Computed values

crystal  case  functional  remark  modulus of the in-plane polar displacement u_IP (cations relative to anions, slab centre) [Å]  magnitude of the relative cation–anion displacement along the surface normal in the middle of the slab [Å]
vacuum-separated HfO2 (112) slab containing 8 cation planes and constructed from the tetragonal structure (space group P42/nmc)  indices based on a 3.6 × 3.6 × 5.2 Å unit cell, F substituted for 3 O per 36 Å² on each face, 2 F per O removed  r2SCAN+rVV10  not checked against measurements; it may have no barrier to the lower form; only metastable  0.084  0.016